Simulation summary

formula, symmetry, method, result
Sr2Rh12Ge7, #174, DFT (r2SCAN), 4d orbital population per Rh atom (occupied states) 8.4; Rh 4d-band center vs. E_F (occupied states) -2.55 eV; 4s orbital population per Ge atom (occupied states) 1.4; Ge 4s-band center vs. E_F (occupied states) -9.44 eV; 4p orbital population per Ge atom (occupied states) 2.7; Ge 4p-band center vs. E_F (occupied states) -3.90 eV
Ca2Ni3Cu4, #69, DFT (r2SCAN), 3d orbital population per Ni atom (occupied states) 9.0; Ni 3d-band center vs. E_F (occupied states) -1.59 eV; 3d orbital population per Cu atom (occupied states) 9.8; Cu 3d-band center vs. E_F (occupied states) -2.98 eV